According to r2SCAN, the (11-3) surface of Zn2TeS (Cm) (ending in Zn2TeS over Zn2TeS, from the bulk band edges) has an electron affinity of 3.82 eV.